Simulation summary

1. La2Ni4SbAs3 (P-4m2, No. 115), silicon replacing antimony (Si_Sb), 1/4 substitution: DFT (PBEsol) substitution energy -0.7 eV
2. Rh2O3(II)-type Al2O3, vanadium replacing aluminum, 1/16 substitution: HSE06 hybrid DFT substitution energy 1.1 eV
3. MgLaCuGa (F-43m, No. 216), silver replacing magnesium (Ag_Mg), 1/8 substitution: r²SCAN+SOC substitution energy 0.4 eV
4. ScBi2SbTe6 (Pm, No. 6), selenium replacing tellurium (Se_Te) (site 1 of 6), 1/24 substitution: DFT-LDA (remark: doubtful: it includes the strain energy of another functional's geometry) substitution energy -0.4 eV
5. InGa2AlAs4 (I-42m, No. 121), lead replacing gallium (Pb_Ga), 1/10 substitution: r2SCAN meta-GGA substitution energy 1.7 eV
6. Ta7Nb5 (Cmmm, No. 65), titanium replacing niobium (Ti_Nb) (site 3 of 3), 1/10 substitution: r2SCAN meta-GGA substitution energy 0.2 eV
7. La2PdZn (P21/m, No. 11), gallium replacing zinc (Ga_Zn), 1/8 substitution: r2SCAN meta-GGA substitution energy -0.6 eV
8. In4Ga3AlSb8 (Pm), Zn substituting for Ga (site 1 of 3), 1 in 6: AM05 (remark: doubtful: it includes the strain energy of another functional's geometry) substitution energy 0.7 eV
9. H6PNO4 (I-42d), Ge substituting for P, 1 in 4: r2SCAN meta-GGA (remark: doubtful: the cell's symmetry or starting geometry may have kept it from a lower structure) substitution energy 4.9 eV
10. Ag2ZnSnS4 (I-42m), O substituting for S, 1 in 16: r²SCAN+D3(BJ)-ATM substitution energy -0.6 eV
11. BaZrAs2O8 (P-3, No. 147), germanium replacing arsenic (Ge_As), 1/6 substitution: DFT (PBEsol) substitution energy 1.2 eV
12. KMgTlSiTe4 (I222, No. 23), bromine replacing tellurium (Br_Te), 1/16 substitution: DFT (PBEsol) substitution energy -0.2 eV
13. Al2PAs (R3, No. 146), zinc replacing aluminum (Zn_Al) (site 3 of 4), 1/16 substitution: r²SCAN+rVV10 substitution energy 1.1 eV
14. CuHf2Bi3 (P-4m2), Pd substituting for Cu, 1 in 4: PET-OMAD-S (machine-learned potential) substitution energy -0.9 eV
15. RbCu2Br3 (Cmcm, No. 63), sulfur replacing bromine (S_Br) (4-fold site), 1/12 substitution: SOGGA (remark: doubtful: it includes the strain energy of another functional's geometry) substitution energy 0.4 eV
16. BaO6Cl2 (Fdd2, No. 43), fluorine replacing oxygen (F_O) (site 2 of 3), 1/24 substitution: HSE06 hybrid DFT substitution energy -1.3 eV
17. Pt (I4/mmm), Lu substituting for Pt, 1 in 36: PET-OMAD-S (machine-learned potential) substitution energy -3.1 eV
18. Na2TlSbI6 (R3, No. 146), silver replacing sodium (Ag_Na) (site 1 of 2), 1/8 substitution: SevenNet-0 (machine-learned potential) substitution energy 2.2 eV
19. CdHgS2 (P3m1, No. 156), bismuth replacing sulfur (Bi_S) (next to 4 Cd), 1/16 substitution: DFT (PBEsol) substitution energy 2.8 eV
20. Heusler NbCo2Al, silver replacing niobium (Ag_Nb), 1/8 substitution: r2SCAN meta-GGA substitution energy 2.9 eV
21. BaHfV2O8 (P-3m1, No. 164), molybdenum replacing vanadium (Mo_V), 1/6 substitution: r2SCAN meta-GGA substitution energy 2.8 eV
22. Ba2IrO4 (I4/mmm, No. 139), rubidium replacing barium (Rb_Ba), 1/10 substitution: MS-PBEl (remark: doubtful: it includes the strain energy of another functional's geometry) substitution energy 3.0 eV
23. CsRbTe (P4/nmm, No. 129), selenium replacing tellurium (Se_Te), 1/8 substitution: DFT-LDA (remark: doubtful: it includes the strain energy of another functional's geometry) substitution energy -0.1 eV
24. MgSiO3 post-perovskite, bromine replacing oxygen (Br_O) (site 2 of 2), 1/36 substitution: MACE-MPA-0+D3(BJ) (machine-learned potential) substitution energy 7.1 eV
25. Ga5AlAs4Sb2 (P3m1, No. 156), silicon replacing antimony (Si_Sb) (next to 4 Ga), 1/8 substitution: DFT (PBEsol) substitution energy 0.3 eV
26. Nb3Te4 (P63/m, No. 176), gold replacing niobium (Au_Nb), 1/12 substitution: DFT (PBEsol) substitution energy 1.8 eV
27. MgTiNi2Sb2 (I-42d, No. 122), copper replacing nickel (Cu_Ni), 1/8 substitution: HSE06 hybrid DFT (remark: doubtful: it includes the strain energy of another functional's geometry) substitution energy 1.6 eV
28. CaMg5As4 (P-3m1, No. 164), aluminum replacing magnesium (Al_Mg) (site 1 of 3), 1/35 substitution: PET-OMat-S (machine-learned potential) substitution energy 1.6 eV
29. SnGe5 (P63mc), P substituting for Ge (site 4 of 5), 1 in 40: r2SCAN meta-GGA (remark: doubtful) substitution energy 0.5 eV
30. Mo3Al8 (C2/m, No. 12), cadmium replacing aluminum (Cd_Al) (site 2 of 4), 1/24 substitution: r2SCAN meta-GGA substitution energy 1.6 eV
31. Mg3Zn4S2Se5 (R3m, No. 160), antimony replacing sulfur (Sb_S) (next to 4 Zn), 1/6 substitution: DFT (PBEsol) substitution energy 2.6 eV
32. nevskite (BiSe) (P-3m1, No. 164), silver replacing bismuth (Ag_Bi) (site 2 of 3), 1/18 substitution: optB86b-vdW (remark: doubtful: it includes the strain energy of another functional's geometry) substitution energy 0.9 eV